Computed values

[HSE06] SnIn2Te4, freestanding sheet, on the lattice of SnSc2Te4 (remark: doubtful: this k-mesh is coarse for a metal): workfunction = 5.24 eV
[PBEsol] Hf3VSe8, sheet, -1.6% biaxial strain in its plane (remark: doubtful): workfunction = 5.18 eV
[PBEsol] NaGaSSe, sheet, on the lattice of InGaSSe (remark: doubtful): workfunction = 7.36 eV
[PBE] WReS3Se, freestanding sheet, -1.5% uniaxial strain in its plane, at right angles to a shortest lattice vector (remark: doubtful): workfunction = 4.38 eV
[LDA] TiSnTaSe6, freestanding sheet, on the lattice of TiSnTaS6 (remark: doubtful): workfunction = 5.08 eV
[RPBE] MnFeBr4, sheet: workfunction = 4.85 eV
[r²SCAN+rVV10] CdWMoO6, freestanding sheet: workfunction = 4.74 eV
[PBE+U] Fe2OTe, freestanding sheet (remark: doubtful: the cells may differ in a second way, such as a distortion that only some of them made, so their differences needn't come from the stated change): workfunction = 4.64 eV
[PBEsol] TeMoO6, freestanding sheet, on the lattice of WMoO6 (remark: doubtful): workfunction = 8.06 eV
[PBE+D3(BJ)] W2Mo2STe7, freestanding sheet (remark: doubtful): workfunction = 4.39 eV
[LDA] TaSnS2Se2, freestanding sheet (remark: doubtful): workfunction = 5.52 eV
[PBE+SOC] NbWSe4, freestanding sheet: workfunction = 5.32 eV
[PBEsol] CoMoS2Se2, freestanding sheet: workfunction = 4.96 eV
[PBE] TiMoSe4, freestanding sheet, on the lattice of WMoSe4: workfunction = 5.45 eV
[PBE] HfTe5, sheet, +1.5% biaxial strain in its plane: workfunction = 4.56 eV
[PBEsol] LaTe3 (lanthanum tritelluride), freestanding sheet: workfunction = 5.46 eV